Calculated properties

adsorbate-free Ru(0001), surface Ru atom (bonded to 9 Ru, and to Cl of the adsorbate; level with the adsorbate-free surface's top heavy atom; one of 3 alike) beside intact adsorbed SiCl4, adsorbed at an areal density of 0.99/nm² by r2SCAN ΔSCF on r2SCAN+rVV10 geometries (remark: its lab check passed, but had no case like this; at best metastable, as a reacted form is lower) → Ru 3d5/2 XPS peak position on a Fermi-referenced binding-energy scale calibrated with one measured line 279.67 eV, EB(Ru 3d5/2) − EB(substrate Ru 3d5/2) -0.33 eV, Ru 3d5/2 BE shift from the substrate line (initial-state part only) -0.27 eV, Ru 3d5/2 core-level shift from the substrate line (final-state part only) -0.06 eV